Computed values

1. Al₃MnV₁₂ (Pmmm), neutral vanadium vacancy defect (site 1 of 5), 32-atom host supercell, chemical potentials taken from the elemental phases: SG4 (remark: doubtful: it includes the strain energy of another functional's geometry) defect formation enthalpy ΔHf 3.35 eV
2. InSc₄Y₂N₇ (R3̄m), neutral Sc vacancy defect (site 2 of 2), 42-atom host supercell, chemical potentials taken from the elemental phases: r²SCAN+D3(BJ) defect formation enthalpy ΔHf 10.48 eV
3. PbSi₂C₃ (P3m1), neutral C vacancy defect (site 3 of 6), 36-atom host supercell, chemical potentials taken from the elemental phases: vdW-DF-C09 (remark: doubtful: it includes the strain energy of another functional's geometry) defect formation enthalpy ΔHf -1.60 eV
4. Mo₂TiSe₆ (P3m1), neutral Se vacancy defect (site 3 of 6), 36-atom host supercell, chemical potentials taken from the elemental phases: rVV10 defect formation enthalpy ΔHf 3.01 eV
5. GaMn₄CuSe₈ (I4̄m2), neutral Ga on the Mn site, 28-atom host supercell, chemical potentials taken from the elemental phases: DFT-PBEsol defect formation enthalpy ΔHf -0.19 eV
6. CsIn5S8 (C2/m), neutral In vacancy (site 2 of 3), 28-atom cell, from the pure elements: DFT-r2SCAN defect formation enthalpy ΔHf 4.24 eV
7. ordered Hf₀.₂₅Ti₀.₇₅NiSi (P4̄3m), neutral Ni on the Ti site, 24-atom host supercell, chemical potentials taken from the elemental phases: MACE-MPA-0 (machine-learned potential) defect formation enthalpy ΔHf 2.23 eV
8. Ag2Cu3NiSn2 (Pm), neutral Ag vacancy (next to 2 Ag, 4 Cu, 2 Ni and 4 Sn), 32-atom cell, from the pure elements: DFT-PBEsol defect formation enthalpy ΔHf 0.37 eV